DFT results

CsCaPS$_{4}$ (P2$_{1}$/m) was studied in r2SCAN+rVV10, where its average QTAIM charge of Cs equals 0.84 e, its average QTAIM charge of Ca equals 1.55 e, its average QTAIM charge of P equals 1.61 e and its average QTAIM charge of S equals -1.00 e.
CsRbCaBr$_{4}$ (I4mm) was studied in r2SCAN+rVV10, where its average QTAIM charge of Cs equals 0.86 e, its average QTAIM charge of Rb equals 0.88 e, its average QTAIM charge of Ca equals 1.54 e and its average QTAIM charge of Br equals -0.82 e.
K$_{3}$Y$_{2}$ScS$_{6}$ (C2/m) was studied in r2SCAN+rVV10, where its average QTAIM charge of K equals 0.80 e, its average QTAIM charge of Y equals 2.03 e, its average QTAIM charge of Sc equals 1.91 e and its average QTAIM charge of S equals -1.39 e.
Li$_{3}$Ce$_{2}$ZrSe$_{6}$ (C2/m) was studied in DFT-r2SCAN, where its average QTAIM charge of Li equals 0.91 e, its average QTAIM charge of Ce equals 1.76 e, its average QTAIM charge of Zr equals 1.86 e and its average QTAIM charge of Se equals -1.35 e.
BeZnGe$_{2}$As$_{4}$ (I$\bar{4}$2m) was studied in DFT-r2SCAN, where its average QTAIM charge of Be equals 1.57 e, its average QTAIM charge of Zn equals 0.55 e, its average QTAIM charge of Ge equals 0.52 e and its average QTAIM charge of As equals -0.79 e.
Within DFT-r2SCAN, Nb$_{5}$Mn$_{4}$P$_{4}$ (I4/m) is found to have an average QTAIM charge of Nb of 0.98 e, an average QTAIM charge of Mn of 0.29 e and an average QTAIM charge of P of -1.52 e.
Within DFT-r2SCAN, Sc$_{2}$Cr$_{4}$Zn$_{3}$C$_{3}$ (C2/c) is found to have an average QTAIM charge of Sc of 1.63 e, an average QTAIM charge of Cr of 0.91 e, an average QTAIM charge of Zn of -0.61 e and an average QTAIM charge of C of -1.69 e.
Na$_{6}$CuF$_{8}$ (I4/mmm) was studied in r2SCAN+U, where its average QTAIM charge of Na equals 0.90 e, its average QTAIM charge of Cu equals 1.41 e and its average QTAIM charge of F equals -0.85 e.
Na2LiIBr6 (P1, No. 1) was studied in r2SCAN+rVV10, where its average QTAIM charge of Na equals 0.88 e, its average QTAIM charge of Li equals 0.91 e, its average QTAIM charge of I equals 0.79 e and its average QTAIM charge of Br equals -0.58 e.
WRhIr$_{2}$ (Ama2) was studied in DFT-r2SCAN, where its average QTAIM charge of W equals 1.28 e, its average QTAIM charge of Rh equals -0.25 e and its average QTAIM charge of Ir equals -0.51 e.
Sc$_{4}$GaSiO (Cmcm) was studied in DFT-r2SCAN, where its average QTAIM charge of Sc equals 1.50 e, its average QTAIM charge of Ga equals -2.19 e, its average QTAIM charge of Si equals -2.28 e and its average QTAIM charge of O equals -1.51 e.
Ti$_{6}$Ir$_{5}$Cu (Cmmm) was studied in DFT-r2SCAN, where its average QTAIM charge of Ti equals 1.50 e, its average QTAIM charge of Ir equals -1.68 e and its average QTAIM charge of Cu equals -0.57 e.